Calculated properties

Compound  Method  Remark  Result
ML MoS2 in contact with Td-WTe2  r2SCAN+rVV10  -  unrelaxed work of separation 0.273 J/m²; spacing 3.421 Å; work function of the contact 4.549 eV; change of vacuum level on adding the sheet 0.149 eV
Ni3Si (100)/NaN3 (01-12) interface  r2SCAN+rVV10 with HSE06 band edges  this method failed a lab check: a barrier's change between two metals on one substrate  electron barrier 2.26 eV; hole barrier 2.97 eV
4H-SiC with an Al2Ba2O5 overlayer  r2SCAN with hybrid band edges  a learned potential made the glass; this method failed a lab check: barrier for electrons  electron barrier 0.776 eV
F-43m BeSe(110) on I41/a SrZnF4(112)  r2SCAN+rVV10  -  work of separation 1.13 J/m²; shortest distance across 1.53 Å; interface dipole 0.79 eV
HfO2–largely disordered CaCd interface, interfacial oxygen 7 nm⁻²  r²SCAN  a learned potential made the glass; this method failed its lab check  effective work function 3.688 eV
ErPt3 on β-Ga2O3(001)  r2SCAN with HSE06 band edges  this method failed its lab check; 4f levels left out  electron barrier 0.08 eV; hole barrier 4.11 eV
Cr(110) on Mg-ended KMgF3(001) (cubic perovskite structure)  r2SCAN+rVV10  this method failed a lab check: a work of adhesion's change between two substrates  work of separation 0.55 J/m²; work of adhesion (at most twice the metal's surface energy) 0.55 J/m²; contact angle 146 degrees
Fe3C (110) on a KNdS2 (10-14) substrate  r2SCAN+rVV10  this method failed a lab check: work of separation  work of separation 1.44 J/m²